crystal & space group & case & theory & computed maximum gap around the Fermi energy [eV] & computed energy of the lowest unoccupied state relative to the highest occupied state [eV] & lab value \\
\hline
NaAg3S2 & Fd-3m & - & AM05 & 0.947 & 0.947 & - \\
Zn2SeTe & P3m1 & Cl substituting for Te (site 3 of 4), 1 in 12 & BEEF-vdW & 0.710 & 0.000 & undoped ZnSe0.5Te0.5 (alloy, F-43m): band gap = 2.3 eV \\